Computed values

a single Ga adatom on Ti(0001) by RPBE (remark: the same calculation in r2SCAN+rVV10 missed its lab check on barriers) => lowest-barrier direction's hop activation energy 0.117 eV
a single Ta adatom on bare β-Si3N4(0001) by DFT-PBEsol (remark: the same calculation in r2SCAN+rVV10 missed its lab check on barriers; the surface is metastable, as it has a lower form) => lowest-barrier direction's hop activation energy 3.627 eV
a single Au adatom on Zr(0001) by RPBE (remark: the same calculation in r2SCAN+rVV10 missed its lab check on barriers; the program warned about an electronic state; the slab's magnetism may be an artefact) => lowest-barrier direction's hop activation energy 0.139 eV
isolated Cu atom on a WS₂ monolayer under 3% in-plane biaxial tensile strain by HSE06//r2SCAN+rVV10 (remark: the same calculation in r2SCAN+rVV10 missed its lab check on barriers) => lowest-barrier direction's hop activation energy 0.225 eV
isolated Al adatom on Mg(0001) by RPBE (remark: the same calculation in r2SCAN+rVV10 missed its lab check on barriers) => lowest-barrier direction's hop activation energy 0.009 eV, Ea (exchange mechanism, adatom with surface atom) 0.463 eV
a single W adatom on Ta(110) with Cr in a quarter of its top layer by r2SCAN+rVV10 (remark: not checked against measurements; the added element's arrangement is assumed) => lowest-barrier direction's hop activation energy 1.693 eV, Ea (exchange mechanism, adatom with surface atom) 1.097 eV
Ru on 1L 1T-PtS₂ (one adsorbed atom) by r2SCAN+rVV10 (remark: this method missed its lab check on barriers; a lower site may have been missed; the adatom is metastable, as it's lower once it enters or rearranges the surface; it may sink or react before it hops; functionals disagree on its spin) => lowest-barrier direction's hop activation energy 0.580 eV
B on 1L 1T-ZrS₂ (one adsorbed atom) by HSE06//r2SCAN+rVV10 (remark: the same calculation in r2SCAN+rVV10 missed its lab check on barriers; the program warned about an electronic state; may depend on the cell and k-mesh) => lowest-barrier direction's hop activation energy 0.467 eV
one Na atom adsorbed on clean p(2×2)-reconstructed Ge(100) with asymmetric dimers by DFT-PBEsol (remark: the same calculation in r2SCAN+rVV10 missed its lab check on barriers; it lies within the top layers, so is no ordinary adatom) => lowest-barrier direction's hop activation energy 0.091 eV, hopping barrier in the direction with the second-lowest diffusion barrier 0.280 eV
isolated Ag adatom on Ru(101̄0) by DFT-PBEsol (remark: the same calculation in r2SCAN+rVV10 missed its lab check on barriers) => lowest-barrier direction's hop activation energy 0.165 eV, hopping barrier in the direction with the second-lowest diffusion barrier 0.665 eV
single Os atom adsorbed on clean InP(110) by r2SCAN+rVV10 (remark: this method missed its lab check on barriers; a lower site may have been missed; the adatom is metastable, as it's lower once it enters or rearranges the surface; it may sink or react before it hops; assumes that the spin changes freely along the path) => lowest-barrier direction's hop activation energy 1.185 eV
a single V adatom on monolayer h-BN by DFT-PBEsol (remark: the same calculation in r2SCAN+rVV10 missed its lab check on barriers) => lowest-barrier direction's hop activation energy 0.264 eV